Within r2SCAN meta-GGA, a self-supporting film (orientation (110), thickness 1.12 nm) of tungsten in Im-3m (5-atomic-layer slab, ordered O adsorption on the top side at 7 × 10¹⁴ atoms/cm², conduction along [1-1-1] at 300 K, site-projected within atomic spheres) is found to have a share of the ballistic conductance (on the adsorbed O) of 1.6 %, a share of the ballistic conductance (layer 1 from the top) of 22.6 %, a share of the ballistic conductance (layer 2 from the top) of 13.7 %, a share of the ballistic conductance (layer 3 from the top) of 14.7 %, a share of the ballistic conductance (layer 4 from the top) of 13.9 % and a share of the ballistic conductance (layer 5 from the top) of 33.6 %.